DFT results

## Pd15Se2 [Pmma]
r²SCAN results
volume per atom: 16.2 Å³/atom